DFT results

Crystal, Space group, Theory, Result
KLaPdO3, C2/m, r2SCAN, bulk modulus 78 GPa
triclinic K3Ba2WO6 (potassium barium tungsten oxide), P-1, r2SCAN+U, calculated band gap 1.1 eV